Simulation summary

Calculations on N on O's site in amorphous In-Ga-Zn oxide (In:Ga:Zn = 2:1:2) (at an O site originally bonded to Zn at 1.98 Å, In at 2.08 Å, In at 2.09 Å) with HSE06 (relaxed in HSE06) (remark: a learned potential made the glass; not checked against measurements, and a related check on crystals missed; one site in one model) yield a reaction energy for filling the oxygen vacancy with ½N$_{2}$ (charge state 0 → -1, Fermi level at the CBM, negative if favorable) of 0.85 eV and a reaction energy for filling the oxygen vacancy with ½N$_{2}$ (charge state +2 → -1, Fermi level at the CBM, negative if favorable) of 0.94 eV.
With HISS, we obtain for the O-site N dopant in a-In$_{2}$O$_{3}$ (at an O site originally bonded to In at 2.17 Å, In at 2.18 Å, In at 2.29 Å, In at 2.37 Å) (remark: a learned potential made the glass; not checked against measurements, and a related check on crystals missed; one site in one model) a reaction energy for filling the oxygen vacancy with ½N$_{2}$ (charge state +2 → -1, Fermi level at the CBM, negative if favorable) of 2.41 eV.
Calculations on N on O's site in amorphous In-Ga oxide (In:Ga = 1:5) (at an O site originally bonded to Ga at 1.82 Å, Ga at 1.85 Å, In at 2.13 Å) with HSE06 (remark: a learned potential made the glass; not checked against measurements, and a related check on crystals missed; one site in one model) yield a reaction energy for filling the oxygen vacancy with ½N$_{2}$ (charge state 0 → -1, Fermi level at the CBM, negative if favorable) of -0.47 eV and a reaction energy for filling the oxygen vacancy with ½N$_{2}$ (charge state +2 → -1, Fermi level at the CBM, negative if favorable) of -2.34 eV.
With HSE06, we obtain for F on O's site in amorphous In-Ga oxide (In:Ga = 3:1) (at an O site originally bonded to Ga at 1.81 Å, Ga at 1.99 Å, In at 2.10 Å) (remark: a learned potential made the glass; not checked against measurements; one site in one model) a reaction energy for filling the oxygen vacancy with ½F$_{2}$ (charge state 0 → +1, Fermi level at the CBM, negative if favorable) of -4.33 eV and a reaction energy for filling the oxygen vacancy with ½F$_{2}$ (charge state +2 → +1, Fermi level at the CBM, negative if favorable) of -3.91 eV.
With HSE06, we obtain for F on O's site in amorphous In-Ga oxide (In:Ga = 1:1) (at an O site originally bonded to Ga at 1.83 Å, In at 2.09 Å, In at 2.10 Å) (remark: a learned potential made the glass; not checked against measurements; one site in one model) a reaction energy for filling the oxygen vacancy with ½F$_{2}$ (charge state 0 → +1, Fermi level at the CBM, negative if favorable) of -4.47 eV and a reaction energy for filling the oxygen vacancy with ½F$_{2}$ (charge state +2 → +1, Fermi level at the CBM, negative if favorable) of -3.84 eV.
Calculations on substitutional Cl at the O site in a-InGaZnO with In:Ga:Zn = 4:1:1 (at an O site originally bonded to In at 2.12 Å, In at 2.15 Å, In at 2.17 Å, In at 2.20 Å) with HSE06 (relaxed in HSE06) (remark: a learned potential made the glass; not checked against measurements; one site in one model) yield a reaction energy for filling the oxygen vacancy with ½Cl$_{2}$ (charge state 0 → +1, Fermi level at the CBM, negative if favorable) of -1.48 eV and a reaction energy for filling the oxygen vacancy with ½Cl$_{2}$ (charge state +2 → +1, Fermi level at the CBM, negative if favorable) of -0.36 eV.
With HSE06, we obtain for a single F-for-O substitution in an amorphous InGaZnO$_{4}$ model obtained by cooling at 3 K ps⁻¹ (at an O site originally bonded to Ga at 1.84 Å, Ga at 1.86 Å, In at 2.20 Å) (remark: a learned potential made the glass; not checked against measurements; one site in one model) a reaction energy for filling the oxygen vacancy with ½F$_{2}$ (charge state 0 → +1, Fermi level at the CBM, negative if favorable) of -4.10 eV and a reaction energy for filling the oxygen vacancy with ½F$_{2}$ (charge state +2 → +1, Fermi level at the CBM, negative if favorable) of -5.94 eV.
Calculations on substitutional F at the O site in a-InGaZnO with In:Ga:Zn = 3:1:1 (at an O site originally bonded to Zn at 1.96 Å, Zn at 2.06 Å, In at 2.08 Å, Zn at 2.14 Å) with HISS (remark: a learned potential made the glass; not checked against measurements; one site in one model) yield a reaction energy for filling the oxygen vacancy with ½F$_{2}$ (charge state 0 → +1, Fermi level at the CBM, negative if favorable) of -4.61 eV and a reaction energy for filling the oxygen vacancy with ½F$_{2}$ (charge state +2 → +1, Fermi level at the CBM, negative if favorable) of -4.98 eV.